Calculated properties

(100)-oriented tetragonal Cd1 In2 Si1 Te4 surface in I-42m, tetragonal by r2SCAN => surface formation energy 0.16 J m⁻²
(130)-oriented orthorhombic Cu2 Fe1 Gd1 Ni2 surface in Cmmm, orthorhombic by r2SCAN => surface formation energy 1.80 J m⁻²
hexagonal phosphorus(III) fluoride (PF3) in P63mc, hexagonal, (30-31) slab by r²SCAN+rVV10 => surface formation energy 0.09 J m⁻²
(10-11)-oriented hexagonal Bi2 In1 Rh3 surface in P-6m2, hexagonal by r²SCAN+rVV10 (remark: perhaps lowered by a distortion) => surface formation energy 1.36 J m⁻²